DFT results

With r2SCAN+rVV10, we obtain for a free-standing HfO$_2$ slab (parent phase: monoclinic P21/c, orientation: (010), cation layers: 6) (1 substitutional (NH)_O per 26 Å² of each surface) (remark: not checked against measurements) an eff. coordination no., cation layer 1 from the surface, avg. of both faces of 5.4, an eff. coordination no., cation layer 2 from the surface, avg. of both faces of 6.6 and an eff. coordination no., cation layer 3 from the surface, avg. of both faces of 6.6.

Calculations on a free-standing (101) slab of polar orthorhombic (Pca21) Hf$_{0.5}$Zr$_{0.5}$O$_2$ with 8 cation layers (polar axis c, Hf and Zr in alternate planes, at -1.5% biaxial strain, bare, faces named by its polarization as cut) with r2SCAN+rVV10 (remark: not checked against measurements; the film left that phase as it relaxed, and what it became depends on the search) yield a cation layer 1 effective coordination number (layers numbered from the +P face) of 5.1, a cation layer 2 effective coordination number (layers numbered from the +P face) of 6.1, a cation layer 3 effective coordination number (layers numbered from the +P face) of 6.3, a cation layer 4 effective coordination number (layers numbered from the +P face) of 6.2, a cation layer 5 effective coordination number (layers numbered from the +P face) of 6.2 and a cation layer 6 effective coordination number (layers numbered from the +P face) of 6.4.